Calculated properties

When Cs3UNp2Se6 (C2/m) is calculated with r²SCAN+rVV10 shifted to the HSE06 gap, the refractive index n at 21° from [100] (λ = 589 nm) is 2.24, the refractive index (589 nm, 35° from c) is 2.32 and the refractive index at 589 nm in a direction 14° from the b axis is 2.50.